Calculated properties

compound	space group	case	method	remark	result
FrInTl2	P21/m	-	r2SCAN	-	average DOS within approximately ±0.4 eV of the Fermi level 0.460 states/eV per atom
GaSrZn	Imm2	neutral point defect Ar_i, 24-atom host supercell	r2SCAN+SOC	-	average DOS within approximately ±0.4 eV of the Fermi level 0.351 states/eV per atom
Al3CoTi4	Cm	-	r2SCAN	-	average DOS within approximately ±0.4 eV of the Fermi level 0.860 states/eV per atom
Ba4In6Sr	P-6m2	point defect Ga_In (10-fold site), site fraction 1/18	r2SCAN+SOC	-	average DOS within approximately ±0.4 eV of the Fermi level 0.641 states/eV per atom
Bi3SiTe4Y8	R-3m	neutral point defect Y_Te (site 1 of 2), 32-atom host supercell	r2SCAN+rVV10	-	average DOS within approximately ±0.4 eV of the Fermi level 0.446 states/eV per atom
Co8HfMg3	P3m1	neutral point defect Vac_Mg (next to 12 Co and 4 Mg), 36-atom host supercell	r2SCAN+rVV10	-	average DOS within approximately ±0.4 eV of the Fermi level 0.792 states/eV per atom; spin polarization near the Fermi level -54.66 %; maximum atom-resolved spin moment 1.884 Bohr magnetons
CrV5	Cmmm	point defect Mn_V (site 2 of 3), doped with 20% manganese	AM05	-	average DOS within approximately ±0.4 eV of the Fermi level 0.972 states/eV per atom
Co6IrTa	P4/mmm	neutral point defect Ta_Ir, 32-atom host supercell	r2SCAN	-	average DOS within approximately ±0.4 eV of the Fermi level 0.786 states/eV per atom; spin polarization near the Fermi level -55.09 %; total magnetic moment per cell 30.58 Bohr magnetons; maximum atom-resolved spin moment 1.664 Bohr magnetons
Cu2PdPt3Rh3Ti3	P-1	-	PBEsol	-	average DOS within approximately ±0.4 eV of the Fermi level 0.373 states/eV per atom; Hill shear modulus 114.5 GPa; Young's modulus E in the Hill approximation 295.8 GPa; maximum zone-centre vibrational frequency of the computational cell 256.4 cm-1; formation energy referenced to the Pmmm phases of TiRhPtPd and TiRhPtCu -3.653 meV per atom; polycrystalline Poisson's ratio ν (Hill average) 0.292
InSr2	I4/mmm	-	AM05	-	average DOS within approximately ±0.4 eV of the Fermi level 0.725 states/eV per atom
AuCuZr	P-6m2	point defect Pd_Au, doped with 6.25% palladium	r2SCAN	-	average DOS within approximately ±0.4 eV of the Fermi level 0.614 states/eV per atom
Cu4PtTi	F-43m	point defect Hf_Ti, site fraction 1/4	PBEsol	-	average DOS within approximately ±0.4 eV of the Fermi level 0.486 states/eV per atom
rock-salt ZrN	Fm-3m	Li substituting for Zr, 6.25% Li	HSE06	-	average DOS within approximately ±0.4 eV of the Fermi level 0.266 states/eV per atom
Hf4MgS8	C2/m	neutral point defect Mg_Hf (site 1 of 2), 26-atom host supercell	LDA	-	average DOS within approximately ±0.4 eV of the Fermi level 0.280 states/eV per atom
AgAuScY	F-43m	-	r2SCAN+D3(BJ)-ATM	-	average DOS within approximately ±0.4 eV of the Fermi level 0.737 states/eV per atom
Co3Ru3Ta2	P4mm	neutral point defect Ru_Co (next to 4 Co, 4 Ru and 4 Ta), 32-atom host supercell	PBEsol	-	average DOS within approximately ±0.4 eV of the Fermi level 1.087 states/eV per atom
Ga3Pt4SnSr2	P-4m2	-	PBEsol	-	average DOS within approximately ±0.4 eV of the Fermi level 0.482 states/eV per atom
CoHoIn5	P4/mmm	point defect Ni_Co, site fraction 1/4	PBEsol	doubtful	average DOS within approximately ±0.4 eV of the Fermi level 0.936 states/eV per atom
Co2Ag3Cu2	Cm	neutral Ag-on-Co antisite (next to 5 Ag, 2 Co and 5 Cu), 35-atom cell	PBEsol	-	average DOS within approximately ±0.4 eV of the Fermi level 0.905 states/eV per atom; spin polarization near the Fermi level -66.06 %; total magnetic moment per cell 14.46 Bohr magnetons; maximum atom-resolved spin moment 1.647 Bohr magnetons
Mo3Ta	P4/mmm	neutral point defect Ta_Mo (site 2 of 4), 32-atom host supercell	PBEsol	-	average DOS within approximately ±0.4 eV of the Fermi level 0.509 states/eV per atom
B2Mo3	P4/mbm	point defect Al_Mo (6-fold site), site fraction 1/18	PBEsol	-	average DOS within approximately ±0.4 eV of the Fermi level 0.489 states/eV per atom
B4Co3Fe5	Cm	-	MS1	-	average DOS within approximately ±0.4 eV of the Fermi level 0.502 states/eV per atom; spin polarization near the Fermi level -37.65 %; maximum atom-resolved spin moment 2.582 Bohr magnetons
alpha-Bi	-	point defect Ag_Bi, site fraction 1/32	LAK	-	average DOS within approximately ±0.4 eV of the Fermi level 0.263 states/eV per atom
Cu3Au-type InPt3	-	point defect Ag_Pt, site fraction 1/24	HSE06	-	average DOS within approximately ±0.4 eV of the Fermi level 0.526 states/eV per atom